Computed values

Compound; Space group; Method; E_f [eV/atom]
Ca4LaTe5; I4/mmm; DFT (PBEsol); -1.63
Ca3Ta6O11; P-3m1; r2SCAN+rVV10; -2.79
AgCuZnSiTe4; I-4; r2SCAN+rVV10; -0.18
Pd8AuTe2; C2/m; r2SCAN meta-GGA; -0.22